Computed values

Calculations on Mo2SSe3 (space group P3m1) with PBE+D3(BJ) yield a density ρ of 6.702 g cm⁻³, an average nearest-neighbor distance of 2.485 Å, an a-axis lattice constant of 3.242 Å, a cell parameter along the c axis of 12.54 Å and a mean nearest-neighbour (NN) distance of molybdenum for a coordination number of 6 of 2.495 Å.
Calculations on Sr2ZrTiO6 (space group P4/mmm) (2 + 2 superlattice) with DFT (PBEsol) yield a density ρ of 5.245 g cm⁻³, an average nearest-neighbor distance of 2.143 Å, an a-axis lattice constant of 4.031 Å, a cell parameter along the c axis of 15.99 Å, a mean nearest-neighbour (NN) distance of titanium for a coordination number of 6 of 1.979 Å and a mean nearest-neighbour (NN) distance of zirconium for a coordination number of 6 of 2.041 Å.